Q: What does r2SCAN on HSE06 geometries give for the point defect Ca(In) in bixbyite indium oxide (charge 0, spin 1/2, on the In site with 6 O at a mean 2.18 Å, about C1 symmetry, nucleus: In with 5 O at 2.08 to 2.21 Å, 2.53 Å from the atom with the most spin) (remark: a lower, rearranged state exists; the isotropic part lacks core polarization)?
A: The ¹¹⁵In isotropic hyperfine constant is -208 MHz and the axial hyperfine parameter b for indium-115 (with A∥ = a + 2b) is -2.50 MHz.